{"compound": "neutral Cl atom interacting with a neutral Mo atom in vacuum", "system": "vs. Ecm, classical scattering on the repulsive part of V(r), lowest state found", "method": "scalar-relativistic ωB97M-V", "remark": "not checked against measurements", "diffusion cross-section Q⁽¹⁾ at E = 100 eV [Å²]": 3.93, "diffusion cross-section Q⁽¹⁾ at E = 300 eV [Å²]": 2.40, "diffusion cross-section Q⁽¹⁾ at E = 1000 eV [Å²]": 1.22, "diffusion cross-section Q⁽¹⁾ at E = 3000 eV [Å²]": 0.587}